Simulation summary

tetragonal MgNb2Rh3 (P4/mmm)
functional: PBEsol
mean atomic volume: 15.2 Å^3/atom

hcp Ba (P63/mmc), started as Cmcm
functional: PET-OMAD-S (machine-learned potential)
bulk modulus K: 7 GPa
lab value: Ba (bcc, Im-3m): bulk modulus 10.3 GPa (298 K, annealed)